{"compound": "Al6N5Sb", "space_group": "R3", "method": "vdW-DF2", "lowest optical phonon at the zone centre (negative if imaginary) [cm⁻¹]": 123.2}
{"compound": "Y3ScGa4O12", "space_group": "Pm", "method": "MACE-MPA-0 (machine-learned potential)", "remark": "without LO-TO splitting", "top optical phonon [cm-1]": 641}
{"compound": "MgZnSe2", "space_group": "R3m", "system": "+1.6% biaxial strain in the (10-10) plane", "method": "r²SCAN", "volume [Å³/atom]": 24.9}
{"compound": "CoNi2Cu2", "space_group": "P-3m1", "method": "MACE-MPA-0 (machine-learned potential)", "volume [Å³/atom]": 11.4}
{"compound": "HfTi4MoSi4", "space_group": "P4/m", "system": "+2.4% uniaxial strain along [110]", "method": "LAK", "calculated band gap [eV]": 0.00}
{"compound": "Y5Ti3N8", "space_group": "R-3m", "system": "-1.6% uniaxial deformation along [1-100]", "method": "r²SCAN", "density of states within about 0.4 eV of the Fermi level [states/eV per atom]": 0.271, "energy relative to the unstrained cell [meV/atom]": 3.488, "uniaxial stress, positive in tension [GPa]": -5.655}
{"compound": "Cd5HgSe3Te3", "space_group": "P3m1", "method": "GGA-PBEsol", "energy of formation [eV/atom]": -0.40}
{"compound": "ZnGaNO", "space_group": "Pca21", "method": "PBE0", "calculated smallest direct gap [eV]": 3.323, "median energy of the optical transitions [eV]": 10.34}
{"compound": "VW3S3Se5", "space_group": "P3m1", "method": "r²SCAN+D3(BJ)", "density of states within about 0.4 eV of the Fermi level [states/eV per atom]": 0.182, "spin polarisation near the Fermi level [%]": -18.64, "largest spin moment on one atom [μB]": 1.070}
{"compound": "Ge2Bi2S5", "space_group": "P-3m1", "method": "GLLB-SC", "mean electron mass [m_e]": 0.25}
{"compound": "bismuth(III) telluride", "space_group": "C2/m", "method": "rev-vdW-DF2", "lattice constant a [Å]": 15.74, "lattice constant b [Å]": 4.354, "lattice constant c [Å]": 9.953, "density [g/cm³]": 7.822, "mean distance to the nearest neighbour [Å]": 2.994, "β of the conventional cell [°]": 94.31, "experimental value": "Bi2Te3 (tellurobismuthite, R-3m): density = 7.74 g/cm³"}
{"compound": "Ti2MoNi", "space_group": "Fm-3m", "method": "GGA-PBEsol", "energy of formation [eV/atom]": -0.29}
{"compound": "Pb2MgSn2Se5", "space_group": "R-3m", "method": "PET-OMat-S (machine-learned potential)", "volume [Å³/atom]": 27.4}
{"compound": "CuSnS3", "space_group": "P21/m", "method": "r²SCAN+rVV10", "volume [Å³/atom]": 22.3}
{"compound": "sodium hydrogen sulfide", "space_group": "Pmc21", "method": "TASK", "calculated smallest direct gap [eV]": 5.474}
{"compound": "Sc3RhGaAl2SnGe", "space_group": "Ima2", "method": "HSE", "density of states within about 0.4 eV of the Fermi level [states/eV per atom]": 0.261}
{"compound": "CuGaSi2O6", "space_group": "R3", "system": "+1% biaxial strain in the (0001) plane", "method": "HSE", "volume [Å³/atom]": 9.0}
{"compound": "NbMnPtAl", "space_group": "F-43m", "method": "HSE", "calculated band gap [eV]": 0.00}
{"compound": "C4H6N2Te2Si", "space_group": "Pmmn", "system": "under 1 GPa pressure", "method": "HSE06+D3", "lattice constant a [Å]": 7.817, "lattice constant b [Å]": 11.20, "lattice constant c [Å]": 5.268, "density [g/cm³]": 2.631, "mean distance to the nearest neighbour [Å]": 1.270, "mean distance from the Si site to its 4 nearest neighbours [Å]": 1.790}
{"compound": "Nb8Ti", "space_group": "I4/mmm", "system": "-3.6% biaxial strain in the (100) plane", "method": "r²SCAN", "lattice constant c [Å]": 3.179, "density [g/cm³]": 8.422, "mean distance to the nearest neighbour [Å]": 2.817, "shortest distance from Ti to its first shell of neighbours [Å]": 2.827, "longest distance from Ti to its first shell of neighbours [Å]": 2.827, "strain normal to the (100) plane [%]": 4.206}
{"compound": "NaLi2AcP2", "space_group": "P-3m1", "method": "r²SCAN", "energy of formation [eV/atom]": -1.08}
{"compound": "Lu6O6SeS2", "space_group": "P-31m", "method": "r²SCAN50", "calculated smallest direct gap [eV]": 6.394}
{"compound": "CoCu2", "space_group": "P-3m1", "method": "r²SCAN", "net moment [μB/atom]": 0.58}
{"compound": "LuSc5Se4S4", "space_group": "P-1", "method": "r²SCAN", "lattice constant a [Å]": 6.525, "lattice constant b [Å]": 7.505, "lattice constant c [Å]": 7.582, "density [g/cm³]": 4.592, "mean distance to the nearest neighbour [Å]": 2.640}
{"compound": "rutile stannic oxide", "method": "TPSS", "remark": "doubtful: it includes the strain energy of another functional's geometry", "energy of formation [eV/atom]": -1.71, "experimental value": "formation enthalpy = -138.2 kcal/mol"}
{"compound": "Mg2Cu2Si3", "space_group": "C2/m", "method": "PET-OMat-S (machine-learned potential)", "shear modulus (Hill average) [GPa]": 19.68, "Young's modulus (Hill average) [GPa]": 54.64, "Poisson's ratio (Hill average)": 0.388, "longitudinal speed of sound in a polycrystal [km/s]": 5.196, "transverse speed of sound in a polycrystal [km/s]": 2.222, "elastic Debye temperature [K]": 300.1}
{"compound": "dicesium pentasulfide", "space_group": "C2/m", "method": "PET-OMAD-S (machine-learned potential)", "shear modulus (Hill average) [GPa]": 9.55, "Young's modulus (Hill average) [GPa]": 24.52, "Poisson's ratio (Hill average)": 0.284, "longitudinal speed of sound in a polycrystal [km/s]": 3.012, "transverse speed of sound in a polycrystal [km/s]": 1.655, "elastic Debye temperature [K]": 178.8}
{"compound": "AgAlClBr3", "space_group": "P1", "method": "PET-MAD-S 1.6 (machine-learned potential)", "remark": "without LO-TO splitting", "top optical phonon [cm-1]": 462}
{"compound": "Hf2SiGeO8", "space_group": "Pmma", "method": "r²SCAN", "volume [Å³/atom]": 10.5}
{"compound": "Ga4Al3P2As5", "space_group": "Imm2", "method": "GGA-PBEsol", "hole mass (harmonic mean over directions) [m_e]": 0.182}
{"compound": "indium monoselenide", "space_group": "I4/mmm", "system": "(110) in-plane biaxial strain of -3%", "method": "PET-MAD-S 1.6 (machine-learned potential)", "energy relative to the unstrained cell [meV/atom]": 19.87, "mean in-plane stress, positive in tension [GPa]": -4.651}
{"compound": "La2NdAg", "space_group": "I4/mmm", "method": "PET-OMat-S (machine-learned potential)", "energy of formation [eV/atom]": -0.13}